DFT results

Q: What does r2SCAN ΔSCF on r2SCAN+rVV10 geometries give for a surface Mo atom (bonded to 10 Mo, and to O and C of the adsorbate; level with the adsorbate-free surface's top heavy atom; one of 2 alike) beside intact adsorbed RuCpEt(CO)2 on bare Mo(110) slab (adsorbate coverage of 0.89 per nm²) (remark: its lab check passed, but had no case like this)?
A: The Mo 3d5/2 core-electron binding energy (CEBE) from E_F on a scale anchored to one measured line is 227.80 eV, the Mo 3d5/2 core-level shift with respect to the substrate line is -0.10 eV, the Mo 3d5/2 CLS in the initial-state approximation, relative to the substrate peak is 0.02 eV and the final-state contribution to the Mo 3d5/2 core-level shift relative to the substrate peak is -0.12 eV.